Calculated properties

| Formula | Symmetry | Theory | Lowest optical phonon at the zone centre (negative if imaginary) [cm⁻¹] |
|---|---|---|---|
| KLiMg3O4 (potassium lithium magnesium oxide) | Cm, No. 8 | MACE-MPA-0+D3(BJ) (machine-learned potential) | 88.61 |
| Hg3Cd5S7Se | P3m1 | PBEsol | 17.74 |
| Cd3Hg3Se5Te | C2/m, No. 12 | MACE-MPA-0 (machine-learned potential) | 22.49 |
| CHfN2Ta3 | Imm2, No. 44 | PET-OMAD-S (machine-learned potential) | 110.9 |
| intermetallic LaCoIn6 | P4/mmm, No. 123 | HSE03 | 18.15 |
| Sc5Ag4Si (scandium silver silicide) | P4/mmm, No. 123 | PBEsol | 39.32 |
| B5PBi2Sb2 | I-4m2 | PET-OMAD-S (machine-learned potential) | 61.06 |
| intermetallic ScNiLiAl | F-43m, No. 216 | BEEF-vdW | 170.9 |
| AgCu2BiSe4 (silver copper bismuth selenide) | I-42m, No. 121 | SevenNet-l3i5 (machine-learned potential) | 33.90 |
| N5Sb3 | C2/c, No. 15 | PBEsol | -216.2 |
| PdIn3 | Pmmn | PET-OMat-S (machine-learned potential) | -44.08 |
| Pb4ZnS5 (lead zinc sulfide) | I4, No. 79 | PET-OMAD-S (machine-learned potential) | -52.50 |